HI in C2/c by r²SCAN+rVV10 -> avg. Bader charge (H) -0.02 e, avg. Bader charge (I) 0.02 e
Y6PtSn2 in P-62m by DFT-r2SCAN -> avg. Bader charge (Y) 1.35 e, avg. Bader charge (Pt) -3.34 e, avg. Bader charge (Sn) -2.39 e
Na2MnP5O15 in P21/m by r²SCAN+U -> avg. Bader charge (Na) 0.91 e, avg. Bader charge (Mn) 1.97 e, avg. Bader charge (P) 3.88 e, avg. Bader charge (O) -1.55 e
C11H11N5O7 in P-1 by r²SCAN+rVV10 -> avg. Bader charge (C) 0.41 e, avg. Bader charge (H) 0.13 e, avg. Bader charge (O) -0.60 e, avg. Bader charge (N) -0.34 e
YRh2Pt3 in Cmmm by DFT-r2SCAN -> avg. Bader charge (Y) 1.94 e, avg. Bader charge (Rh) -0.12 e, avg. Bader charge (Pt) -0.56 e
MnNi4Pd in F-43m by DFT-r2SCAN -> avg. Bader charge (Mn) 0.89 e, avg. Bader charge (Ni) -0.13 e, avg. Bader charge (Pd) -0.37 e
Ba2GaZrSe5 in Cmc21 by r²SCAN+rVV10 -> avg. Bader charge (Ba) 1.44 e, avg. Bader charge (Ga) 0.92 e, avg. Bader charge (Zr) 1.91 e, avg. Bader charge (Se) -1.14 e
Tl3Ce3US8 in R-3m by r²SCAN+rVV10 -> avg. Bader charge (Tl) 0.62 e, avg. Bader charge (Ce) 1.88 e, avg. Bader charge (U) 2.12 e, avg. Bader charge (S) -1.20 e
SrC4O4·3H2O in P-1 by r²SCAN+rVV10 -> avg. Bader charge (Sr) 1.72 e, avg. Bader charge (H) 0.63 e, avg. Bader charge (C) 0.87 e, avg. Bader charge (O) -1.28 e
Mn2GaB2 in Cmmm by DFT-r2SCAN -> avg. Bader charge (Mn) 0.68 e, avg. Bader charge (Ga) 0.03 e, avg. Bader charge (B) -0.70 e
MgAgIn2 in R-3m by DFT-r2SCAN -> avg. Bader charge (Mg) 1.39 e, avg. Bader charge (Ag) -0.25 e, avg. Bader charge (In) -0.57 e
Na3ThF7 in Cm by DFT-r2SCAN -> avg. Bader charge (Na) 0.91 e, avg. Bader charge (Th) 2.98 e, avg. Bader charge (F) -0.82 e
HfNbRu2 in P4/mmm by DFT-r2SCAN -> avg. Bader charge (Hf) 1.56 e, avg. Bader charge (Nb) 1.11 e, avg. Bader charge (Ru) -1.34 e
MnGe2 in C2/m by DFT-r2SCAN -> avg. Bader charge (Mn) 0.40 e, avg. Bader charge (Ge) -0.20 e
MgPd5P2 in Immm by DFT-r2SCAN -> avg. Bader charge (Mg) 1.58 e, avg. Bader charge (Pd) -0.32 e, avg. Bader charge (P) 0.02 e
CaPd2Al3 in P6/mmm by DFT-r2SCAN -> avg. Bader charge (Ca) 1.40 e, avg. Bader charge (Pd) -2.24 e, avg. Bader charge (Al) 1.03 e